tetragonal GaAl$_2$P$_3$ in I-4m2, -1.2% uniaxial strain along [001]
functional: r²SCAN
avg. transverse strain ε$_T$: 0.391 %

tetragonal Sc$_2$HfInC in P4/mmm, +1.5% uniaxial strain along [110]
functional: r²SCAN
avg. transverse strain ε$_T$: -0.258 %

hexagonal perovskite barium nickelate, -2% uniaxial strain along [0001]
functional: HSE
avg. transverse strain ε$_T$: 0.302 %

tetragonal Pd$_2$Ni in I4/mmm, +2% uniaxial strain along [001]
functional: r²SCAN
avg. transverse strain ε$_T$: -0.793 %

Al6P5As in P-4m2, -1.6% uniaxial strain along [001]
functional: r²SCAN
avg. transverse strain ε$_T$: 0.533 %

hexagonal La$_2$PdCuGe$_2$ in P-6m2, +1.6% uniaxial strain along [1-100]
functional: r²SCAN
avg. transverse strain ε$_T$: -0.528 %

trigonal ordered Sc$_{0.5}$In$_{0.5}$N in P3m1, -4.5% uniaxial strain along [1-100]
functional: r²SCAN
avg. transverse strain ε$_T$: 1.694 %

trigonal As$_5$P$_3$ in P3m1, +2% uniaxial strain along [11-20]
functional: r2SCAN+D3(BJ)
avg. transverse strain ε$_T$: -0.558 %

LiNbO3-type zinc metatitanate in R3c, +1.6% uniaxial strain along [1-100]
functional: r²SCAN
avg. transverse strain ε$_T$: -0.530 %

rhombohedral hafnium disulfide in R-3m, +0.5% uniaxial strain along [0001]
functional: HSE06+D3
avg. transverse strain ε$_T$: -0.017 %

trigonal Ca$_3$Cu$_2$Zn$_2$P$_4$ in P-3m1, -3% uniaxial strain along [0001]
functional: r²SCAN
avg. transverse strain ε$_T$: 0.508 %

Ta$_3$AlC$_2$ MAX phase, +1% uniaxial strain along [0001]
functional: r²SCAN
avg. transverse strain ε$_T$: -0.221 %

α-boron in R-3m, +0.75% uniaxial strain along [11-20]
functional: r²SCAN
avg. transverse strain ε$_T$: -0.113 %

tetragonal BeHgS$_2$ in P-4m2, -2.25% uniaxial strain along [001]
functional: r²SCAN
avg. transverse strain ε$_T$: 0.931 %

trigonal W$_3$MoS$_5$Se$_3$ in P3m1, +1.6% uniaxial strain along [11-20]
functional: r2SCAN+D3(BJ)
avg. transverse strain ε$_T$: -0.298 %

rhombohedral nickel(II) oxide in R-3m, -3% uniaxial strain along [1-100]
functional: GGA-PBEsol
avg. transverse strain ε$_T$: 1.147 %

tetragonal silver thiogallate, -1.5% uniaxial strain along [001]
functional: r²SCAN
avg. transverse strain ε$_T$: 0.590 %

tetragonal yttrium dicarbide, +2% uniaxial strain along [110]
functional: r²SCAN
avg. transverse strain ε$_T$: -0.246 %

LaPtGe3 in I4mm, -1.5% uniaxial strain along [001]
functional: r²SCAN
avg. transverse strain ε$_T$: 0.452 %

calcite-type gallium borate, +0.8% uniaxial strain along [0001]
functional: GGA-PBEsol
avg. transverse strain ε$_T$: -0.146 %

rhombohedral ScBiS$_3$ in R3c, +1.6% uniaxial strain along [1-100]
functional: HSE
avg. transverse strain ε$_T$: -0.533 %

tetragonal silver indium selenide, -3% uniaxial strain along [110]
functional: HSE
avg. transverse strain ε$_T$: 1.046 %

BeZnS2 in P3m1, -1% uniaxial strain along [1-100]
functional: r²SCAN
avg. transverse strain ε$_T$: 0.249 %

tetragonal Sr$_2$Ca$_2$SbBiO in I4mm, -1% uniaxial strain along [001]
functional: r²SCAN
avg. transverse strain ε$_T$: 0.187 %

tetragonal ordered BaSe$_{0.75}$Te$_{0.25}$ in I4/mmm, +0.5% uniaxial strain along [110]
functional: r²SCAN
avg. transverse strain ε$_T$: -0.144 %

tetragonal Fe$_2$CrCSn in P4/mmm, -3% uniaxial strain along [001]
functional: r²SCAN
avg. transverse strain ε$_T$: 0.471 %

trigonal GaSnSb in P-3m1, +1.5% uniaxial strain along [1-100]
functional: r²SCAN
avg. transverse strain ε$_T$: -0.348 %

trigonal AlAsSiSe in P3m1, +1% uniaxial strain along [11-20]
functional: HSE06+D3
avg. transverse strain ε$_T$: -0.344 %

tetragonal BaMg$_3$La$_2$ in P4/mmm, -1.5% uniaxial strain along [110]
functional: r²SCAN
avg. transverse strain ε$_T$: 0.330 %

trigonal Hf$_2$N$_2$S in P-3m1, +0.75% uniaxial strain along [0001]
functional: r²SCAN
avg. transverse strain ε$_T$: -0.160 %

tetragonal InAl$_2$PAs$_2$ in I-4m2, -2% uniaxial strain along [110]
functional: r²SCAN
avg. transverse strain ε$_T$: 0.691 %

rhombohedral ScSnSbTe$_4$ in R3m, +1% uniaxial strain along [0001]
functional: r2SCAN+rVV10
avg. transverse strain ε$_T$: -0.231 %